Calculated properties

| crystal | symmetry | case | method | remark | integrated spin magnetization in the atom's Voronoi volume [electrons] |
|---|---|---|---|---|---|
| alpha-Al2O3 | R-3c | interstitial Co, charge +1, spin 1, about S6 symmetry, nucleus: Al with 6 O at 1.84 to 1.97 Å, 3.68 Å from the atom with the most spin, mean of 6 alike | PBEsol on HSE06 geometries | - | 0.002 |
| monoclinic zirconium(IV) oxide | P2_1/c, monoclinic | complex formed by an O vacancy and Si incorporated on the Zr sublattice, charge +1, spin 1/2, on the O site with 3 Zr at a mean 2.09 Å, about C1 symmetry, nucleus: Si with 4 O at 1.66 to 1.70 Å, part of the defect, 3.36 Å from the atom with the most spin | r²SCAN on HSE06 geometries | this charge is never the stable one | 0.009 |